DFT results

optB86b-vdW run on bilayer of GaSe-type GaInS2 (S-In-Ga-S from the bottom) on PtSe2 midway between AbC AbbA and AbC BccB stacking, sites lettered from the bottom, anions in capitals, strained to a common lattice (remark: not checked against measurements; sensitive to the choice of valence shells) finished: energy relative to AbC AbbA stacking = 19.70 meV per unit cell, interlayer separation measured between the facing planes of atoms = 3.108 Å
HSE06-D3(BJ) on r2SCAN+rVV10 geometries run on bilayer of GaSe-type Ga2SSe (S-Ga-Ga-Se from the bottom) on PtSe2 in AbC CaaC stacking, sites lettered from the bottom, anions in capitals, strained to a common lattice (remark: not checked against measurements; sensitive to the layer spacing, which this method didn't relax) finished: energy relative to AbC AbbA stacking = 130.14 meV per unit cell
r2SCAN+rVV10 run on parallel bilayer of GaSe-type AlS on HfS2 with its upper layer shifted 5/6 of the cell's long diagonal from AbC CaaC stacking, sites lettered from the bottom, anions in capitals, strained to a common lattice, AbC AbbA is at 1/3 (remark: not checked against measurements) finished: energy relative to AbC AbbA stacking = 41.58 meV per unit cell, interlayer separation measured between the facing planes of atoms = 3.482 Å, ΔV (top vacuum − bottom vacuum) = 84.1 mV
optB86b-vdW run on parallel bilayer of GaSe-type AlSe on SnS2 in AbC CaaC stacking, sites lettered from the bottom, anions in capitals, strained to a common lattice (remark: not checked against measurements; sensitive to the choice of valence shells) finished: energy relative to AbC AbbA stacking = 76.95 meV per unit cell, interlayer separation measured between the facing planes of atoms = 3.759 Å